Computed values

SrMg3GeN4 [P42/m] | r2SCAN meta-GGA | bulk modulus B: 121 GPa
In2NaS3 [Immm, no. 71] | r2SCAN+rVV10 | magnetization M: 0.00 μB per atom
Si7C9 [P3m1] | HSE06 hybrid DFT | calculated direct band gap: 2.74 eV
Ti2LuLiO6 [Pmc21, no. 26] | r2SCAN meta-GGA | magnetization M: 0.00 μB per atom
Be2MgSe3 [Cc, no. 9] | HSE06 hybrid DFT | calculated direct band gap: 3.85 eV
NiAs-type MgS | r2SCAN+rVV10 | shear modulus of elasticity: 50 GPa | Young's modulus E: 125 GPa
Fe4SrO7 [P312, no. 149] | r2SCAN meta-GGA | crystal density: 4.60 g/cm3 | energy above the convex hull of competing phases: 24 meV/atom | atomisation energy per atom: 5.29 eV/atom
CsNaY2In(O2)F9 [Amm2], (001) surface | r2SCAN+rVV10 | γ_surf: 0.55 J m-2
Zn2SiO4 [Pnma, no. 62] | r2SCAN meta-GGA | low-frequency dielectric constant: 10.8 [observed: Zn2SiO4 (willemite): static permittivity = 6.6 (ceramic, millimeter-wave frequency)]
Co3Mn [P4/mmm, no. 123] | r2SCAN meta-GGA | volume: 11.6 A^3/atom
Sn2GaBr5 [I4/mcm, no. 140] | r2SCAN+rVV10 | volume: 29.4 A^3/atom
Bi3PTe2Br2 [R3m, no. 160], (0001) slab | r2SCAN+rVV10 | γ_surf: 0.17 J m-2
ZnSiAs2 [P-4m2, no. 115] | G0W0@r2SCAN, with spin-orbit coupling where it matters, averaged at 300 K, over all directions | average hole effective mass (G0W0): 0.31 mₑ
La2AsTe [P4/mmm, no. 123], spin-orbit: if heavy | Ziman's formula (on r2SCAN's electron-phonon coupling, with PBEsol's spin-orbit correction) | r2SCAN phonon-limited temperature coefficient of resistivity α at 300 K with any correction for spin-orbit coupling: 0.349 % per K
Re2C [P63/mmc, no. 194], (10-11) slab | r2SCAN+rVV10 | work function: 4.87 eV
SnHfO3 [R-3, no. 148] | r2SCAN meta-GGA | calculated direct band gap: 3.78 eV